one Au atom on free-standing pristine monolayer 1T-PtS2 by rev-vdW-DF2 on r²SCAN+rVV10 geometries (remark: the same calculation in r2SCAN+rVV10 missed its lab check) -> binding energy (at its deepest site, against the free atom, positive if bound) 1.24 eV, energy relative to the free atom (at the transition state for passing through) 1.17 eV
one Na atom on free-standing monolayer graphene with a V2 defect singly H-terminated at all 4 rim sites by rev-vdW-DF2 on r²SCAN+rVV10 geometries (remark: the same calculation in r2SCAN+rVV10 missed its lab check) -> binding energy (at its deepest site, against the free atom, positive if bound) 0.80 eV, energy relative to the free atom (at the transition state for passing through) 1.10 eV, energy relative to an adatom on the pristine sheet (at its deepest site) -0.09 eV, energy relative to an adatom on the pristine sheet (at the transition state for passing through) 1.81 eV